CSi5 (No. 156), cell parameters taken from Ge5C by DFT-r2SCAN → N(E) within ~0.2 eV of EF 0.050 states/eV per atom